First-principles data

compound; space group; system; theory; remark; result
a single Ru adatom at an A step (with a square microfacet), with Sb in every third site of its edge, of Ru(0001); -; -; PBEsol; "the same calculation in r2SCAN+rVV10 missed its lab check on barriers; the adatom is metastable, as it's lower once it enters or rearranges the surface; functionals disagree on its spin; the added element's arrangement is assumed"; "step-down diffusion barrier via atomic exchange, relative to the upper-edge site 0.438 eV; Schwoebel barrier for exchange at the step edge (descent saddle less terrace saddle) -0.006 eV"
tungsten monocarbide; P-6m2, No. 187; boron diffusing interstitially, B displacing C from its site, fast in-plane direction in (001), B2H6 and H2 each at 1 bar, dilute, no compound formed; PBEsol + harmonic transition-state theory on rescaled r2SCAN geometries and vibrations; "not checked against measurements; a lower path may have been missed"; log₁₀ of the permeability Φ (atoms m⁻¹ s⁻¹) at 100 °C -39.1
second activated complex formed as water breaks the Si–O bond of Si(OH)F2-OSiH3 (a cluster mimicking SiO2) in an aqueous medium; -; "2 further explicit waters, in pure water, associative path; at this point: H transfer"; B3LYP-D4/C-PCM; -; "Si–O distance to the leaving group 1.818 angstrom; magnitude of the unstable-mode frequency 528 cm-1"
a-In-Zn-O (cation ratio In:Zn = 1:3); -; "Zn atom (neighbours O at 2.00, 2.02 and 2.08 Å; H at 1.62 Å; nearest metal Zn at 2.68 Å; 1.62 Å from the defect) at an O vacancy with one H 3.0 Å away (charge -1; as H on metal; the missing O was bonded to 1 In and 3 Zn; the metals nearest to the vacant site are Zn at 1.4 Å, Zn at 1.5 Å, In at 2.1 Å, Zn at 2.5 Å and Zn at 3.2 Å)"; HSE06 on r2SCAN geometries; "such values missed their lab check; a learned potential made the glass; it may ionize in a larger cell; metals trap two of the electrons, and in HSE06 such forms are almost never as stable as charge +1"; "C_Q(⁶⁷Zn) 28.7 MHz; electric field gradient asymmetry parameter 0.32"
2H-molybdenum(IV) selenide; -; Te_Se; r2SCAN+rVV10 with HSE06 band edges; -; only thermodynamically stable charge state 0.00 e
trinickel aluminide; Pm-3m, No. 221; N_i, ground-state configuration, N adjacent to 6 Ni; r2SCAN; run without spin, though r2SCAN would give the crystal moments; "energy quantum of the softest of the three localised nitrogen vibrations with the host held fixed 80 meV; N vibrational energy ħω (middle of three modes, frozen host lattice) 80 meV; highest of the three localised-mode energies of nitrogen (frozen host) 80 meV"
a-In-Zn-O (cation ratio In:Zn = 1:2); -; "Zn atom (bonded to 5 O; 2.69 Å from the defect) at interstitial H (charge -1; as H on metal; nearest metals Zn at 1.7 Å, Zn at 1.7 Å, Zn at 2.6 Å, Zn at 2.7 Å and Zn at 2.9 Å)"; r2SCAN; "not checked against measurements; a learned potential made the glass; usually not the lowest form at this charge; includes a lasting rearrangement of the glass; without the cell's charged background, about 0.2 eV higher per unit of positive charge; with the core hole its sign may differ"; "Zn 1s BE shift (initial state only) vs. mean Zn BE of the defect-free film -0.07 eV; defect-induced initial-state shift in the Zn 1s binding energy of the same atom -0.15 eV"
amorphous SiO2 carrying 2.1 O-bound trimethylsilyl groups and 2.1 OH on each square nanometer; -; etch step (*O)3Si(OH) + HF(g) + H2O(g) → (*O)3SiF + H2O(g) + H2O(g) (HF replacing OH, with H2O as the proton's relay), scission of the 1.62 Å bond at the Si with starting Si-O bonds of 1.60, 1.61, 1.62 and 1.65 Å, in-plane cell area 1.45 nm²; HSE06-D3(BJ)//r2SCAN+rVV10; "not checked against measurements; one patch of a glass that a learned potential made; one site of one small amorphous model"; "total adsorption energy of the two co-adsorbed reactants (negative for exothermic adsorption) -1.11 eV; E_rxn (non-interacting products minus non-interacting reactants) 0.01 eV; ΔE_rxn (separated reactants → separated products, best site found) -0.17 eV; final-state energy relative to the separated reactants (products still adsorbed) -1.07 eV; E_des (both gaseous products together) 1.09 eV"